DFT results

According to r²SCAN, the point defect Pt_{Au}⁰ in Au2Pd3Pt in P4/mmm, #123 (24 atoms per supercell) has a mean outward NN displacement Δr around the defect of -0.017 angstrom and a maximum host-atom displacement Δr_max of 0.029 angstrom.